Calculated properties

Within LAK on r²SCAN geometries, an O atom (bonded to 3 Ga; 3.71 Å from the defect) at an O vacancy holding two H (charge +2; as one H on metal and a hydroxyl; the missing O was bonded to 4 Ga; nearest metals Ga at 1.8 Å, Ga at 2.1 Å, Ga at 2.2 Å, Ga at 2.4 Å and Ga at 3.3 Å) in amorphous Ga2O3 (remark: such values missed their lab check; a learned potential made the glass) is found to have an electric quadrupole coupling constant C_Q of the O-17 nucleus of 5.72 MHz. Within r2SCAN meta-GGA, an O atom (bonded to 1 In, 1 Ga and 1 Zn; to 2 In, 1 Ga and 1 Zn without the defect; 3.15 Å from the defect) at an O vacancy (charge 0; the missing O was bonded to 1 In, 1 Ga and 1 Zn; nearest metals Zn at 1.3 Å, Ga at 2.0 Å, In at 2.4 Å, Ga at 3.2 Å and Ga at 3.5 Å) in a-InGaZnO4 model prepared by cooling at 270 K/ps (remark: such values missed their lab check; a learned potential made the glass) is found to have an electric quadrupole coupling constant C_Q of the O-17 nucleus of 5.66 MHz and an asymmetry parameter η of the electric field gradient tensor of 0.13.